Calculations on Zr on Si's site at the single Shockley stacking fault (3,1) on (0001) in SiC (P63mc) (4H polytype, Zhdanov numbers counted towards the Si face, charge 0) with HSE06 on r²SCAN geometries (VASP) (remark: not checked against measurements) yield a segregation energy at the site closest to the fault plane (relative to the bulk cubic site, negative if bound) of 0.233 eV and a segregation energy E_seg from the bulk cubic (k) site to the most favourable site near the fault (negative for binding) of -0.011 eV.

Calculations on substitutional Co on the Ru site at the maximum of the generalized stacking fault energy (GSFE) curve for 1/3[-12-10] slip on the (10-10) plane in Ru (No. 194) with r²SCAN (remark: not checked against measurements) yield a segregation energy at the site closest to the fault plane (negative = bound) of -0.082 eV and a ΔE_seg (most favorable site near the fault, negative = segregation favored) of -0.238 eV.